First-principles data

formula, space group, system, functional, remark, result
CeFe2Ga3, "P6/mmm, hexagonal", -, TM, doubtful, DOS within ~0.4 eV of EF 1.316 states/eV per atom; maximum local spin moment 2.077 μ_B
Pt5NiAs, "P4/mmm, tetragonal", -, DFT (r2SCAN), -, DOS within ~0.4 eV of EF 0.833 states/eV per atom; maximum local spin moment 1.182 μ_B
Sb4MnSe8, R-3m, -, DFT (r2SCAN), -, DOS within ~0.4 eV of EF 0.392 states/eV per atom; spin polarization near the Fermi level 8.45 %; maximum local spin moment 4.257 μ_B
Ni2SnBi, "P3m1, trigonal", -, DFT (r2SCAN), -, DOS within ~0.4 eV of EF 0.518 states/eV per atom
ZrPt3Se5Te3, "P3m1, trigonal", -, rev-vdW-DF2, -, DOS within ~0.4 eV of EF 0.347 states/eV per atom
Mg2N2S, C2/m, -, DFT (r2SCAN), -, DOS within ~0.4 eV of EF 0.355 states/eV per atom
V2Pt2Se7Te, "P3m1, trigonal", FM state, DFT (r2SCAN), -, DOS within ~0.4 eV of EF 0.438 states/eV per atom; spin polarization near the Fermi level 69.22 %; maximum local spin moment 1.544 μ_B
HgInGa4S8, P-42m, on the lattice of HgInGa4Se8, DFT (r2SCAN), -, DOS within ~0.4 eV of EF 0.241 states/eV per atom
Ti3TaMn4, C2/m, -, r2SCAN+rVV10, -, DOS within ~0.4 eV of EF 1.076 states/eV per atom; relative energy vs. Pmmm ordering -2.506 meV atom⁻¹
WV2CN2, I4/mmm, -, DFT-PBEsol, -, DOS within ~0.4 eV of EF 0.783 states/eV per atom; maximum zone-centre phonon frequency ω_max of the modelled cell 704.0 cm-1
Y6Ir3CoNi2Zn3, Imm2, "-2.25% uniaxial strain along [001], other dimensions held", DFT (r2SCAN), -, DOS within ~0.4 eV of EF 0.620 states/eV per atom
CdZr3C2, "P63/mmc, hexagonal", -, DFT-PBEsol, -, DOS within ~0.4 eV of EF 0.493 states/eV per atom
Cr3FeCo4, "I4/mmm, tetragonal", +3% isotropic strain within the (001) plane, DFT-PBEsol, doubtful, DOS within ~0.4 eV of EF 1.101 states/eV per atom; maximum local spin moment 2.132 μ_B; total energy per atom referenced to zero strain 19.94 meV atom⁻¹; mean biaxial stress (tension positive) 9.950 GPa; spin polarization near the Fermi level -4.08 %
Mn2IrCo2PdAl2, P4mm, -, DFT (r2SCAN), -, DOS within ~0.4 eV of EF 0.362 states/eV per atom; spin polarization near the Fermi level 29.53 %; maximum local spin moment 3.597 μ_B
RuGaC, "P21/m, monoclinic", -, DFT-PBEsol, -, DOS within ~0.4 eV of EF 0.419 states/eV per atom
LaSbS, "P4/nmm, tetragonal", -, vdW-DF3-opt2, doubtful, DOS within ~0.4 eV of EF 0.127 states/eV per atom